AlPO₄ [P4₂/m] / DFT-r2SCAN / computed direct gap E_g^dir: 4.09 eV